Calculated properties

[r²SCAN+rVV10] amorphous GeO2, one N2 molecule, at one cell's bottleneck, in a ring of 8 Ge and 8 O atoms, centred 2.1 Å from the nearest atom of the undisturbed glass, closest contact N to O 2.56 Å (remark: a learned potential made the glass; the top is approximate, as no saddle converged): length of the hop over the barrier = 5.4 Å, largest net move of an atom of the glass in the hop over the barrier = 0.2 Å, barrier of that single hop from its shallower side (at coarser settings) = 0.84 eV, barrier of that single hop from its deeper side (at coarser settings) = 0.85 eV
[r²SCAN+rVV10] MgSiO3 in the amorphous state, one Ne atom, at one cell's bottleneck, in a ring of 3 Mg, 3 Si and 6 O atoms, centred 1.6 Å from the nearest atom of the undisturbed glass, closest contact Ne to Mg 2.13 Å (remark: a learned potential made the glass): length of the hop over the barrier = 6.1 Å, largest net move of an atom of the glass in the hop over the barrier = 0.3 Å, barrier of that single hop from its shallower side (at coarser settings) = 1.12 eV, barrier of that single hop from its deeper side (at coarser settings) = 2.00 eV
[r²SCAN+rVV10] CaMgSi2O6 in the amorphous state, one He atom, at one cell's bottleneck, in a ring of 3 Ca, 1 Mg, 2 Si and 6 O atoms, centred 1.56 Å from the nearest atom of the undisturbed glass, closest contact He to O 2.15 Å (remark: a learned potential made the glass; bonds of the glass change): length of the hop over the barrier = 5.6 Å, largest net move of an atom of the glass in the hop over the barrier = 0.3 Å, barrier of that single hop from its shallower side (at coarser settings) = 0.29 eV, barrier of that single hop from its deeper side (at coarser settings) = 0.92 eV
[r²SCAN+rVV10] FSG (SiOF) with 7 at.% F (modeled as Si36F8O68), one HCl molecule, at one cell's bottleneck, in a ring of 10 Si and 10 O atoms, centred 1.74 Å from the nearest atom of the undisturbed glass, closest contact H to O 1.82 Å (remark: the glass is a bond-switching model): length of the hop over the barrier = 2.7 Å, largest net move of an atom of the glass in the hop over the barrier = 1.6 Å, barrier of that single hop from its shallower side (at coarser settings) = 0.24 eV, barrier of that single hop from its deeper side (at coarser settings) = 0.32 eV
[r²SCAN+rVV10] Ta2O5 in the amorphous state, one Ne atom, at one cell's bottleneck, in a ring of 5 Ta and 5 O atoms, centred 1.49 Å from the nearest atom of the undisturbed glass, closest contact Ne to O 2.24 Å (remark: a learned potential made the glass; bonds of the glass change; the barrier is only a lower bound for its path; the top is approximate, as no saddle converged): length of the hop over the barrier = 3.8 Å, largest net move of an atom of the glass in the hop over the barrier = 0.8 Å, barrier of that single hop from its shallower side (at coarser settings) = 0.09 eV, barrier of that single hop from its deeper side (at coarser settings) = 1.50 eV
[r²SCAN+rVV10] TiO2 in the amorphous state, one triplet O2 molecule, at one cell's bottleneck, in a ring of 6 Ti and 6 O atoms, centred 1.53 Å from the nearest atom of the undisturbed glass, closest contact O to O 2.27 Å (remark: a learned potential made the glass; bonds of the glass change; the search can miss sites where the gas takes an electron or reacts; a lower path may be missing): length of the hop over the barrier = 2.1 Å, largest net move of an atom of the glass in the hop over the barrier = 2.2 Å, barrier of that single hop from its shallower side (at coarser settings) = 0.47 eV, barrier of that single hop from its deeper side (at coarser settings) = 1.08 eV